orthorhombic CZSiS was studied in r2SCAN meta-GGA, where its magnetization M equals 0.00 Bohr magnetons per atom.
LaMgGeSi [I41/amd] was studied in r2SCAN meta-GGA, where its ΔH_f equals -0.69 eV per atom.
Within r2SCAN meta-GGA, intermetallic LaCuAl₆(111) [P4/mmm, #123] is found to have a surface energy γ of 1.04 J/m^2.
silver(I) molybdate [Fd-3m, #227] was studied in r2SCAN, of the electrons alone, at long wavelengths, where its birefringence equals 0.000 and its refractive index equals 2.193.
Within phonons alone in r2SCAN, at 300 K, intermetallic SrNiAl₄ [Pmma, #51] is found to have an electronic mean free path ℓ at room temperature from r²SCAN, with any spin–orbit coupling correction included of 13.7 nm and a ρ_ph(300 K) of 25.40 μΩ cm.
Within r2SCAN meta-GGA, B20 rhodium monosilicide(110) [P2₁3, #198] is found to have a surface energy γ of 1.63 J/m^2.
cesium cadmium arsenide (CsCd₄As₃) [P4/mmm, #123] was studied in HSE06 hybrid DFT, where its magnetization M equals 0.00 Bohr magnetons per atom.
A (001)-oriented surface of potassium lanthanum tantalum oxide (KLaTa₂O₇) [Amm2, #38] was studied in r2SCAN meta-GGA, where its surface energy γ equals 0.29 J/m^2.
The (31-1) surface of GaGeO3 [C2/c] was studied in r2SCAN meta-GGA, where its surface energy γ equals 0.25 J/m^2.
Cu₂ZnSiTe₄ [I-4, #82] was studied in r2SCAN+rVV10, where its static dielectric constant κ equals 12.4.
AgZn2F5 [Cmcm] was studied in r2SCAN0 (remark: without LO-TO splitting), where its maximum zone-center phonon frequency (no LO-TO splitting) equals 482 cm^-1.
Within r2SCAN+rVV10, intermetallic Ti₄NiBi₂ [I4/mcm, #140] is found to have a ΔH_f of -0.35 eV per atom.
intermetallic LaMg₄Ag₂(301) [P4₂/mnm, #136] was studied in r2SCAN meta-GGA, where its E_vac − E_F equals 3.58 eV.
HfTeSe₄ [P2/m, #10] was studied in derived from AMSET without the carriers' screening of phonons (r2SCAN's bands fitted to HSE06's, with spin-orbit coupling), and from the phonons' Boltzmann equation (r2SCAN+rVV10), where its p-type zT_max at room temperature using the computed κ_lat equals 0.0492.
Sc5As2Se4 [C2/m] was studied in r2SCAN+rVV10, where its theoretical band gap equals 0.00 eV.
Within GGA-PBEsol, Fe3B [Cmcm] is found to have a mean spin polarisation of the phonon-limited current of 44 %, a highest spin polarisation of the phonon-limited conductivity along any direction of 53 %, an absolute value of the average spin polarisation of the phonon-limited current of 44 % and a phonon-limited electrical resistivity at room temperature in the lowest-resistivity direction of 42.02 μΩ cm.
iron silicide (Fe₁₁Si₅) [Pm-3m, #221] was studied in r2SCAN+DMFT at 600 K with a fixed double counting, paramagnetic, with an assumed rate for phonons, where its ρ (paramagnetic, DMFT, T = 600 K) equals 201 μΩ cm and its paramagnetic DMFT Seebeck coefficient at 600 K equals -22 uV/K.
Within r2SCAN meta-GGA, the (01-15) surface of CdInPS [R3m] (remark: may be polar) is found to have a surface energy γ of 0.82 J/m^2.
zinc aluminum sulfide (Zn₃Al₂S₆) [R3, #146] was studied in r2SCAN meta-GGA, where its highest principal lattice thermal conductivity (LTC) at room temperature from an r2SCAN phonon BTE calculation equals 11.49 W/(m K).
bismuth indium telluride (Bi₃InTe₄) [Pm, #6] was studied in r2SCAN+rVV10, where its magnetization M equals 0.00 Bohr magnetons per atom.
Within r2SCAN meta-GGA, intermetallic K₂Au₇Cd₁₂ [P-6, #174] is found to have a cell volume per atom of 22.7 A^3/atom.
L21 Pd₂ZrAl(211) was studied in r2SCAN meta-GGA, where its surface energy γ equals 1.75 J/m^2.
Within GGA-PBEsol, AlGeO₃ [P-31m, #162] (temperature: 300) is found to have a c-axis lattice thermal conductivity at room temperature (BTE, PBEsol) of 28.58 W/(m K).
Within r2SCAN+rVV10, zinc indium telluride (Zn₅In₂Te₈) [I-4m2, #119] is found to have a K_0 of 41 GPa.
protactinium arsenide (PaAs₂) [P4/nmm, #129] was studied in r2SCAN meta-GGA, where its r2SCAN product λ⟨ω²⟩ of EPC constant and mean square phonon frequency equals 64 meV² and its Allen–Dynes logarithmic average frequency equals 12.8 meV.
Within AMSET without the carriers' screening of phonons (r2SCAN's bands fitted to HSE06's, with spin-orbit coupling), cadmium zinc sulfide (Cd₂ZnS₃) [Cmc2₁, #36] (temperature: 600, bands: hse06, carriers: electrons, doping: 19) is found to have an AMSET electron drift mobility at T = 600 K of 79 cm² V⁻¹ s⁻¹, an AMSET electron mobility along the second-best axis at 600 K of 80 cm² V⁻¹ s⁻¹, a relative contribution of polar optical phonons to electron scattering in the pure crystal at 600 K of 95 %, a 1/τ_POP (electrons, pure crystal, 600 K) of 104.8 per ps, a μ_n from AMSET at 600 K and 10¹⁹ electrons/cm³ of 60 cm² V⁻¹ s⁻¹ and an electrical conductivity σ calculated with AMSET for 10¹⁹ cm⁻³ electron doping at 600 K of 97 S/cm.
Within HSE06 hybrid DFT, copper scandium sulfide (Cu₃ScS₃) [R-3, #148] is found to have a theoretical minimum direct band gap of 2.20 eV. When Cu3ScS3 (trigonal, P-3) is measured, the band gap is 1.86 eV (thermal gap from conductivity).
chalcopyrite MgSiP2 [I-42d] was studied in the Wannier-Mott model (on r2SCAN's masses and permittivity) (remark: by the Wannier-Mott model), where its theoretical exciton binding energy included in the optical gap equals 0.04 eV.
Li₃Nb₃TeO₁₂ [P1, #1] was studied in r2SCAN meta-GGA, where its ΔH_f equals -2.42 eV per atom.
ScVP [Pnma] was studied in r2SCAN meta-GGA, where its G-modulus equals 103 GPa and its tensile modulus equals 246 GPa.
Within an optimally tuned hybrid (PBE-based), high-temperature clinoenstatite (magnesium metasilicate) is found to have a theoretical lowest direct band gap minus fundamental band gap from the optimally tuned hybrid of 0.15 eV, a tuned short-range exact-exchange admixture of 37.4 % and a second central moment of the Wannier function used in the tuning procedure of 0.83 Å².
Within r2SCAN+rVV10, copper platinum selenide (CuPt₂Se₄) [P2/m, #10] is found to have a cell volume per atom of 20.4 A^3/atom.